Calculated properties

Task: estimate the PBE result for MgNiAl2 in #63.
Answer: crystallographic density Dx 3.57 g/cm3, E_compound − E_competing phases 15 meV/atom, cohesive energy per atom 3.65 eV atom⁻¹ and Fermi-level density of states 0.35 per eV per atom

Task: estimate the r2SCAN result for NaInTe2 in #140.
Answer: crystallographic density Dx 5.13 g/cm3, E_compound − E_competing phases 7 meV/atom and cohesive energy per atom 2.75 eV atom⁻¹

Q: What does r2SCAN+rVV10 give for Cs2BaCdSb2 in #26?
A: The crystallographic density Dx is 5.39 g/cm3, the E_compound − E_competing phases is -6 meV/atom and the cohesive energy per atom is 2.58 eV atom⁻¹.

Task: estimate the r2SCAN result for Ba3Nb4O12 in #139.
Answer: crystallographic density Dx 6.10 g/cm3, E_compound − E_competing phases 7 meV/atom, cohesive energy per atom 6.59 eV atom⁻¹ and Fermi-level density of states 0.20 per eV per atom